| Compound | Space group | Functional | Remark | Highest optical phonon frequency at Γ [1/cm] |
|---|---|---|---|---|
| Li₂TeCl₆ | P3̄1m | SevenNet-0+D3(BJ) (machine-learned potential) | without LO-TO splitting | 318 |
| HfNi₂Te₃ | C2/m | DFT-PBEsol | without LO-TO splitting | 232 |
| Co2Ni3Al2 | C2/m | DFT-PBEsol | without LO-TO splitting | 363 |
| Co₂PtNiAl₂ | P4mm | DFT-PBEsol | without LO-TO splitting | 377 |
| Co₂ZnSn₄ | R3̄m | DFT-PBEsol | without LO-TO splitting | 225 |
| Sc2PtSn | P21/m | DFT-PBEsol | without LO-TO splitting | 261 |
| Cd2Hg2ZnS5 | Cm | DFT-PBEsol | without LO-TO splitting | 307 |
| Rb₂CdSbH | P2₁/m | DFT-PBEsol | without LO-TO splitting | 1243 |